Simulation summary

Pca21 HfO2(110) on Pm-3m BaSnO3(110) by r2SCAN+rVV10 => work of separation 2.25 J/m², shortest distance across 1.98 Å, interface dipole -0.49 eV
Si (110) (Fd3̄m) covered by BaGeO₃ (001) (P2₁2₁2₁) by r2SCAN+rVV10 => work of separation 1.08 J/m², shortest distance across 1.76 Å, interface dipole -3.18 eV
GaAs(001) contacted by Au(001), with hydrogen in an interstitial site at the interface, 1.56×10¹⁴ per cm² by DFT (r2SCAN) (remark: a lone dopant may differ; an idealized interface; this method failed its lab check on Si and Ge) => segregation energy (from the interior of GaAs) -1.46 eV, segregation energy (from the interior of Au) -0.52 eV, partition energy (inside Au less inside GaAs) -0.95 eV, shift of the electron barrier (doped less clean) -0.07 eV
As₂Te₃ (001) (C2/m) covered by YCuS₂ (101) (Pnma) by r2SCAN+rVV10 => work of separation 0.58 J/m², shortest distance across 2.37 Å, interface dipole 0.47 eV
I-42d CuInSe2(103) on I-42d CuGaTe2(103), fit 2 by r2SCAN+rVV10 with dielectric-dependent hybrid r2SCAN band edges (remark: not checked against measurements) => valence offset (film less substrate) -0.51 eV, conduction offset (film less substrate) -0.87 eV
Bi₂MgO₆ (100) (P4₂/mnm) covered by Zr₃GeO₈ (001) (I4̄2m) by r2SCAN+rVV10 => work of separation 1.49 J/m², shortest distance across 2.11 Å, interface dipole 1.30 eV
ZnSe (110)–AgZn interface by DFT (r2SCAN) => interface energy 0.91 J/m²
NiGe (210) covered by Ag (111) by r2SCAN+rVV10 => work of separation 1.91 J/m², work of adhesion (at most twice the metal's surface energy) 1.91 J/m², contact angle 57 degrees, spacing 1.87 Å